Calculated properties

CrMoN5Sc2 [P21/m, No. 11] by r²SCAN → largest atomic magnetic moment 2.29 Bohr magnetons, net magnetization 0.00 T, unsigned degree of spin polarisation at EF 0.00 %, FM stabilisation energy against the most favourable competing order -93 meV per magnetic atom
CoSiZn2 [P21, No. 4] by r²SCAN (remark: the magnetic order is undecided) → largest atomic magnetic moment 0.55 Bohr magnetons, net magnetization 0.09 T, unsigned degree of spin polarisation at EF 1 %, FM stabilisation energy against the most favourable competing order 0.4 meV per magnetic atom
N5U3 [Cmcm, No. 63] by r²SCAN → largest atomic magnetic moment 0.95 Bohr magnetons, net magnetization 0.00 T, FM stabilisation energy against the most favourable competing order -7 meV per magnetic atom
CGeMn2Mo [Cmcm, No. 63] by r²SCAN → largest atomic magnetic moment 2.97 Bohr magnetons, net magnetization 0.00 T, unsigned degree of spin polarisation at EF 0.00 %, FM stabilisation energy against the most favourable competing order -61 meV per magnetic atom
AsIn2Se6V [Pc, No. 7] by r2SCAN+rVV10 (remark: the magnetic order is undecided) → largest atomic magnetic moment 2.03 Bohr magnetons, net magnetization 0.09 T, FM stabilisation energy against the most favourable competing order 1 meV per magnetic atom
CrNbO5 [Pbcm] by r2SCAN+U+rVV10 (remark: the magnetic order is undecided) → largest atomic magnetic moment 0.82 Bohr magnetons, net magnetization 0.15 T, FM stabilisation energy against the most favourable competing order 0.0 meV per magnetic atom
Cs3RbCdCr3Br12 [R-3] by r2SCAN+rVV10 → largest atomic magnetic moment 3.59 Bohr magnetons, net magnetization 0.23 T, FM stabilisation energy against the most favourable competing order 35 meV per magnetic atom
B3Fe5Mn [C222, No. 21] by r²SCAN → largest atomic magnetic moment 2.63 Bohr magnetons, net magnetization 2.02 T, unsigned degree of spin polarisation at EF 33 %, FM stabilisation energy against the most favourable competing order 46 meV per magnetic atom
CoFe5GeP2 [Pm, No. 6] by r²SCAN (remark: the magnetic order is undecided) → largest atomic magnetic moment 2.58 Bohr magnetons, net magnetization 1.26 T, unsigned degree of spin polarisation at EF 39 %, FM stabilisation energy against the most favourable competing order 3 meV per magnetic atom
Co9Fe2Ga4W [P4/mmm, No. 123] by r²SCAN → largest atomic magnetic moment 3.10 Bohr magnetons, net magnetization 1.15 T, unsigned degree of spin polarisation at EF 61 %, FM stabilisation energy against the most favourable competing order 48 meV per magnetic atom
CrRuTe3 [P21/m, No. 11] by r2SCAN+rVV10 (remark: the magnetic order is undecided) → largest atomic magnetic moment 3.54 Bohr magnetons, net magnetization 0.33 T, unsigned degree of spin polarisation at EF 51 %, FM stabilisation energy against the most favourable competing order 0.0 meV per magnetic atom
L12 Pt3V by LDA → largest atomic magnetic moment 1.28 Bohr magnetons, net magnetization 0.26 T, unsigned degree of spin polarisation at EF 75 %, FM stabilisation energy against the most favourable competing order 37 meV per magnetic atom [experimental value: saturation moment per atom = 0.0253 μB (Cu3Au type, atomically ordered); Pt3V (phase not stated): ordered moment = 1 μB (for V, 1.7 K, atomically ordered)]
C2Cr2GeTi [P63/mmc, No. 194] by r²SCAN → largest atomic magnetic moment 1.91 Bohr magnetons, net magnetization 0.71 T, unsigned degree of spin polarisation at EF 28 %, FM stabilisation energy against the most favourable competing order 5 meV per magnetic atom
CaCr6Sn [I4/mmm, No. 139] by r²SCAN → largest atomic magnetic moment 3.47 Bohr magnetons, net magnetization 0.07 T, unsigned degree of spin polarisation at EF 26 %
Fe4O7Pb [P21/m, No. 11] by HSE → largest atomic magnetic moment 3.97 Bohr magnetons, net magnetization 0.00 T, FM stabilisation energy against the most favourable competing order -261 meV per magnetic atom
Fe6O12PoSr4Te [I4mm, No. 107] by r²SCAN → largest atomic magnetic moment 3.47 Bohr magnetons, net magnetization 0.00 T, FM stabilisation energy against the most favourable competing order -484 meV per magnetic atom
Ti2Ge [P63/mmc] by r²SCAN → largest atomic magnetic moment 0.41 Bohr magnetons, net magnetization 0.00 T, unsigned degree of spin polarisation at EF 0.00 %, FM stabilisation energy against the most favourable competing order -7.2 meV per magnetic atom
Fe3O6Sc [P21, No. 4] by r2SCAN+U → largest atomic magnetic moment 3.89 Bohr magnetons, net magnetization 0.00 T, FM stabilisation energy against the most favourable competing order -194 meV per magnetic atom
Cu3F2O2 [P21/c, No. 14] by r2SCAN+U+rVV10 → largest atomic magnetic moment 0.71 Bohr magnetons, net magnetization 0.00 T, FM stabilisation energy against the most favourable competing order -6 meV per magnetic atom
Fe2O4Pb [P1, No. 1] by HSE → largest atomic magnetic moment 3.72 Bohr magnetons, net magnetization 0.00 T, FM stabilisation energy against the most favourable competing order -296 meV per magnetic atom
MgCd2IrO6 [P21/c] by HSE → largest atomic magnetic moment 1.21 Bohr magnetons, net magnetization 0.00 T, FM stabilisation energy against the most favourable competing order -48 meV per magnetic atom
La2MnN2P [P4/mmm, No. 123] by r²SCAN → largest atomic magnetic moment 2.93 Bohr magnetons, net magnetization 0.00 T, FM stabilisation energy against the most favourable competing order -253.7 meV per magnetic atom
Ag2AlCoF7 [C2/c, No. 15] by r2SCAN+U → largest atomic magnetic moment 2.65 Bohr magnetons, net magnetization 0.00 T, FM stabilisation energy against the most favourable competing order -5 meV per magnetic atom
LiMg2NiO4 [C2/m, No. 12] by r2SCAN+U → largest atomic magnetic moment 1.01 Bohr magnetons, net magnetization 0.00 T, FM stabilisation energy against the most favourable competing order -4 meV per magnetic atom
O2SnV [Cmcm, No. 63] by r2SCAN+U+rVV10 → largest atomic magnetic moment 1.54 Bohr magnetons, net magnetization 0.00 T, unsigned degree of spin polarisation at EF 0.00 %, FM stabilisation energy against the most favourable competing order -8 meV per magnetic atom
Ba2In2N4Sn [P4/mmm, No. 123] by r²SCAN (remark: the magnetic order is undecided) → largest atomic magnetic moment 0.07 Bohr magnetons, net magnetization 0.06 T, unsigned degree of spin polarisation at EF 21 %, FM stabilisation energy against the most favourable competing order 4 meV per magnetic atom
O12V5 [I-4, No. 82] by r²SCAN (remark: the magnetic order is undecided) → largest atomic magnetic moment 0.21 Bohr magnetons, net magnetization 0.06 T, unsigned degree of spin polarisation at EF 94 %, FM stabilisation energy against the most favourable competing order -1 meV per magnetic atom
GeMn2Te2V [Cmcm, No. 63] by r2SCAN+rVV10 → largest atomic magnetic moment 3.95 Bohr magnetons, net magnetization 0.96 T, unsigned degree of spin polarisation at EF 11 %, FM stabilisation energy against the most favourable competing order 29 meV per magnetic atom
AsInMnO5 [P-1, No. 2] by r2SCAN+U+rVV10 → largest atomic magnetic moment 4.19 Bohr magnetons, net magnetization 0.00 T, FM stabilisation energy against the most favourable competing order -11 meV per magnetic atom
GeO4Ru [P21/m, No. 11] by r²SCAN → largest atomic magnetic moment 0.98 Bohr magnetons, net magnetization 0.00 T
Al2FeO4 [I41/amd, No. 141] by r2SCAN+U+rVV10 → largest atomic magnetic moment 3.31 Bohr magnetons, net magnetization 0.00 T, FM stabilisation energy against the most favourable competing order -16 meV per magnetic atom
AlCrPtSe4 [Imma, No. 74] by r2SCAN+rVV10 → largest atomic magnetic moment 2.92 Bohr magnetons, net magnetization 0.00 T, FM stabilisation energy against the most favourable competing order -9 meV per magnetic atom